Simulation summary

Compound  Space group  System  Method  Volume [Å³ per atom]
SrZnNiO₃  #59  -  r2SCAN+U  12
Zn₃GaN₃  #8  -  r²SCAN  12
ZnInTe  Pnma  -  r2SCAN+rVV10  27
Ta2Si  I4/mcm  -  r²SCAN  16
CoPdSb₂  #164  -  r2SCAN+rVV10  18
ReFeNi₂  #63  -  r²SCAN  12
K3SrF5  Cm  -  r²SCAN  20
MgSn2O5  Pm  no spin  r2SCAN+U+rVV10  11
PbBe(CO₃)₂  #5  -  HSE06  13
Na₆Mn₂GaO₃F₇  #156  -  r2SCAN+U  13
SrHfSnS5  C2/m  -  r²SCAN  23
Hf₂₅Zr₆FeC₃₂  #221  -  r²SCAN  13